{"formula": "reaction Ru(C2H5)Cp(CO)2* → Ru(cyclo[CCHCHCHCH])(C2H5)(CO)2* + H* on Ru(10-15) precovered with 8.9 CO per nm²", "case": "surface cell area 1.69 nm²", "xc": "RPBE//rev-vdW-DF2", "remark": "the barrier may be far too high, as the path may not begin at the reactant's lowest pose; it binds differently on the clean surface", "energy of the transition state less that on the clean surface, both relative to the gas [eV]": 3.55}